Calculated properties

* MnPdAuZn [I-4m2]: DFT-r2SCAN magnitude of the Mn spin magnetic moment with spin-orbit coupling 4.12 μ_B, magnitude of the Pd spin magnetic moment with spin-orbit coupling 0.17 μ_B, total spin magnetic moment with spin-orbit coupling 4.36 μB per formula unit